Compound	Space group	System	Method	Remark	Result
monoclinic HfO2	P21/c	Bi on Hf's site, charge 0, spin 1/2, about C1 symmetry, nucleus: O with 3 Hf at 2.15 to 2.23 Å and 1 Bi at 2.29 Å, 2.29 Å from the atom with the most spin	PBEsol on HSE06 geometries	this charge is never the stable one	¹⁷O Fermi contact term -17.4 MHz; A_dip(¹⁷O) (A∥ = A_iso + 2A_dip) -12.9 MHz; CQ(¹⁷O) -1.65 MHz; local spin population from Voronoi analysis 0.085 electrons
alpha-aluminium oxide	-	Mg-Mg pair (Mg(Al)–Mg(Al)), charge -1, spin 1/2, about C1 symmetry, nucleus: O with 4 Al at 1.87 to 2.02 Å, 2.51 Å from the atom with the most spin	DD-PBE0 on HSE06 geometries	-	¹⁷O Fermi contact term -17.1 MHz; A_dip(¹⁷O) (A∥ = A_iso + 2A_dip) -17.7 MHz; local spin population from Voronoi analysis 0.098 electrons
baddeleyite (zirconium oxide)	-	Se at the O position (Se(O)), charge +3, spin 1/2, on the O site with 3 Zr at a mean 2.09 Å, about C1 symmetry, nucleus: O with 4 Zr at 2.12 to 2.31 Å, 2.94 Å from the atom with the most spin	hybrid DFT (HSE06)	this charge is never the stable one	¹⁷O Fermi contact term -6.59 MHz; A_dip(¹⁷O) (A∥ = A_iso + 2A_dip) -3.90 MHz; CQ(¹⁷O) -0.69 MHz; quadrupolar asymmetry parameter ηQ 0.81; local spin population from Voronoi analysis 0.026 electrons; site-projected net spin of s character (PAW sphere) 0.001 electrons